1. titanite-type TaAlCaO5(110) surface, O termination above Ca, from the bulk band edges: HSE06 valence band maximum below the vacuum level 7.74 eV
2. Mg in I4/mmm, (100) surface, ending in half a plane of Mg over Mg: r2SCAN surface energy σ 0.80 J/m² [experimental value: Mg (P63/mmc): mean surface energy 0.79 J/m²]
3. Ce3AlC in Pm-3m, (110) surface, ending in 2 Ce over CeAlC: r2SCAN work function 2.54 eV
4. MgMo0.65W0.35O4 in P2/c, monoclinic, random substitutional alloy: HSE06 theoretical energy gap 4.12 eV
5. GaNi2Ti2Sb in I-42d, tetragonal, C_Sb, in the growth that favours it most: r2SCAN with HSE06 band edges (remark: further charges may be stable) formation energy at the VBM for charge state 0 5.03 eV, formation energy at the VBM for charge state -1 5.19 eV
6. La2O6S in C2/c, monoclinic, F_O, site 8f at 0.25 0.49 0.62, in the growth that favours it most: r2SCAN with HSE06 band edges ΔH_f (E_F = E_VBM + E_g/2) 0.63 eV
7. TiS2 in R-3m, rhombohedral: r2SCAN+rVV10 single-layer electron affinity 5.79 eV, out-of-plane distance between a layer's outermost nuclei 2.81 Å, monolayer strain on release from the crystal 0.0 %, interlayer spacing in the crystal 5.94 Å, shortest interlayer contact 3.70 Å
8. SrCu(SeO3)2 in C2/c, (100) surface, ending in O over Se, from the bulk band edges: r2SCAN CBM depth below vacuum 4.40 eV
9. GeSb2Te4 in R3m, rhombohedral, Ge_i: r2SCAN+rVV10 with HSE06 band edges (remark: further charges may be stable) (2+/2-) level relative to the valence band maximum 0.30 eV, (2+/2-) level's depth below the conduction band minimum 0.10 eV
10. Pt3Hf2(001) surface in I4/mmm, tetragonal, Pt termination above Hf: r2SCAN work function 5.12 eV
11. VSe2 in R3m: r2SCAN+rVV10 out-of-plane distance between a layer's outermost nuclei 3.16 Å, monolayer strain on release from the crystal 0.0 %, interlayer spacing in the crystal 6.39 Å, shortest interlayer contact 3.76 Å
12. Mg4Se3S(100) surface in Pmn21, orthorhombic, Mg2Se2 termination above Mg2SeS, from the bulk band edges: r2SCAN+rVV10 valence band maximum below the vacuum level 6.68 eV
13. antiperovskite Sr3GeO in Pnma, orthorhombic, O_Ge: r2SCAN+rVV10 with HSE06 band edges (remark: further charges may be stable) (+/0) level relative to the valence band maximum 0.32 eV, (+/0) level's depth below the conduction band minimum 0.41 eV
14. A15 Cr3Ge, dilute B_Ge: r2SCAN E_sol at the solubility limit 1.72 eV, solute-induced volume change -16.0 Å³ per solute atom
15. AlPtHf(10-10) surface in P-62c, hexagonal, Hf termination above Hf and 2 Pt: r2SCAN direction-averaged surface stress (tensile positive) 1.9 N/m
16. AlInN2 in I-42d, tetragonal, Sn_In, in equilibrium with the phases into which the crystal would decompose: r2SCAN with HSE06 band edges formation energy at the VBM for charge state +1 -1.75 eV, formation energy at the VBM for charge state 0 0.76 eV